Calculated properties

When orthorhombic Zr3Ti2C4N in #44 is calculated with DFT (PBEsol), the N(E) within ~0.4 eV of EF is 0.202 states/eV per atom and the mixing energy relative to Ti5C4N and Zr5C4N in the Immm structure is 72.82 meV/atom.
When Zr10Mo10BC14 in P1 is calculated with DFT-LDA, the N(E) within ~0.4 eV of EF is 0.455 states/eV per atom.
When Ti_{Nb} (6-fold site) in tetragonal Nb3Si2 in #127 (1 in 18) is calculated with r2SCAN meta-GGA, the N(E) within ~0.4 eV of EF is 0.532 states/eV per atom.
We ran r2SCAN meta-GGA on neutral Y_{i} in hexagonal Y6NiIn2 in #189 (27-atom cell) and found that its N(E) within ~0.4 eV of EF is 1.093 states/eV per atom.
When Zn substituting for Pt in Ti2Pt3Cu3 in R32 (1 in 12) is calculated with r2SCAN+SOC, the N(E) within ~0.4 eV of EF is 0.324 states/eV per atom.
When trigonal Ta2WMoC4 in #156 is calculated with r2SCAN+SOC, the N(E) within ~0.4 eV of EF is 0.464 states/eV per atom.
We ran r2SCAN meta-GGA on neutral Va_{Y} in tetragonal YHf2Rh3 in #123 (24-atom cell) and found that its N(E) within ~0.4 eV of EF is 0.595 states/eV per atom.
When Nb5AsTe2 in P1 (middle pair) is calculated with DFT (PBEsol), the N(E) within ~0.4 eV of EF is 0.634 states/eV per atom and the pair interaction energy (negative = attractive) is -0.518 eV.
We ran optPBE-vdW on tetragonal Ta4RhGa in #97 and found that its N(E) within ~0.4 eV of EF is 0.915 states/eV per atom.
When a neutral Sn vacancy (site 1 of 5) in La3ScSn12 in P4/mmm (32-atom cell) is calculated with AM05, the N(E) within ~0.4 eV of EF is 0.580 states/eV per atom.
When neutral Nb_{Mo} (next to 3 C and 3 N) in hexagonal NbMo3C2N2 in #187 (32-atom cell) is calculated with DFT-LDA, the N(E) within ~0.4 eV of EF is 0.275 states/eV per atom.
We ran r2SCAN+rVV10 on monoclinic PtNi7Ge8 in #8 and found that its N(E) within ~0.4 eV of EF is 0.304 states/eV per atom.
When Ga_{Si} in tetragonal YCuSi in #129 (1 in 8) is calculated with DFT (PBEsol), the N(E) within ~0.4 eV of EF is 0.461 states/eV per atom.
We ran vdW-DF-cx on hexagonal hafnium ditelluride (HfTe2) in #186 (remark: doubtful) and found that its N(E) within ~0.4 eV of EF is 0.222 states/eV per atom.
When neutral Zn_{Ge} in tetragonal Ag2ZnGeTe4 in #121 (32-atom cell) is calculated with HSE06 hybrid DFT, the N(E) within ~0.4 eV of EF is 0.291 states/eV per atom.
When tetragonal ordered Mg0.5Zn0.5Ga3 in #123 is calculated with r2SCAN meta-GGA, the N(E) within ~0.4 eV of EF is 0.351 states/eV per atom.
We ran HSE06 hybrid DFT on tetragonal V2RhGa in #139 and found that its N(E) within ~0.4 eV of EF is 0.392 states/eV per atom.
We ran rev-vdW-DF2 on A15 Nb3Te and found that its N(E) within ~0.4 eV of EF is 0.524 states/eV per atom.
When In_{Sn} (site 3 of 4) in monoclinic La3Ru2Sn7 in #10 (1 in 14) is calculated with DFT (PBEsol), the N(E) within ~0.4 eV of EF is 0.651 states/eV per atom.
When orthorhombic LaAu2ZnAl in #22 is calculated with optB88-vdW (remark: doubtful: it relaxed to a cell whose proportions differ from the given one's by over 8%), the N(E) within ~0.4 eV of EF is 0.622 states/eV per atom.
When ζ′-Au5Sn is calculated with HSE06 hybrid DFT, the N(E) within ~0.4 eV of EF is 0.229 states/eV per atom.
When Zn_{Ni} (next to 6 Co and 6 Ni) in trigonal Co3Ni3Cu4 in #156 (16.7% Zn) is calculated with BEEF-vdW, the N(E) within ~0.4 eV of EF is 0.819 states/eV per atom, the spin polarization near the Fermi level is -47.05 %, the total magnetization of the cell is 11.56 μB and the highest spin magnetic moment among all atomic sites is 1.734 μB.
We ran r2SCAN meta-GGA on neutral Va_{Ir} (5-fold site) in tetragonal La2Ir3AgGa4 in #115 (30-atom cell) and found that its N(E) within ~0.4 eV of EF is 0.631 states/eV per atom.
When tetragonal MnFeSi4 in #123 is calculated with MS0, the N(E) within ~0.4 eV of EF is 0.363 states/eV per atom, the spin polarization near the Fermi level is -19.64 % and the highest spin magnetic moment among all atomic sites is 0.787 μB.
We ran r2SCAN meta-GGA on neutral C_{i} in monoclinic HfZr2Ti3N6 in #10 (24-atom cell) and found that its N(E) within ~0.4 eV of EF is 0.352 states/eV per atom.
We ran rVV10 on Te_{Se} in tetragonal FeRhSe2 in #115 (6.25% Te) (remark: doubtful) and found that its N(E) within ~0.4 eV of EF is 0.706 states/eV per atom and its highest spin magnetic moment among all atomic sites is 2.144 μB.
When a neutral Ti vacancy in TiMo2Pt in P42/mmc (32-atom cell) is calculated with DFT (PBEsol), the N(E) within ~0.4 eV of EF is 1.089 states/eV per atom.
We ran DFT (PBEsol) on a neutral V vacancy (site 1 of 2) in V2Mn4GeSi in P4/mmm (32-atom cell) and found that its N(E) within ~0.4 eV of EF is 0.669 states/eV per atom, its spin polarization near the Fermi level is -48.10 %, its total magnetization of the cell is 12.75 μB and its highest spin magnetic moment among all atomic sites is 1.508 μB.
When Ta_{V} in cubic ZrNbV4 in #216 (1 in 16) is calculated with vdW-DF-C09, the N(E) within ~0.4 eV of EF is 1.537 states/eV per atom.
When orthorhombic Rh5Si3 in #55 is calculated with r2SCAN meta-GGA, the N(E) within ~0.4 eV of EF is 0.452 states/eV per atom.
When Ni_{Ag} in monoclinic Sr3Pd7Ag2 in #12 (1 in 6) is calculated with DFT (PBEsol), the N(E) within ~0.4 eV of EF is 0.537 states/eV per atom, the spin polarization near the Fermi level is -4.57 %, the total magnetization of the cell is 0.358 μB and the highest spin magnetic moment among all atomic sites is 0.200 μB.
We ran DFT (PBEsol) on neutral Va_{Sn} (site 2 of 2) in monoclinic GeSiCSn in #6 (32-atom cell) and found that its N(E) within ~0.4 eV of EF is 0.225 states/eV per atom.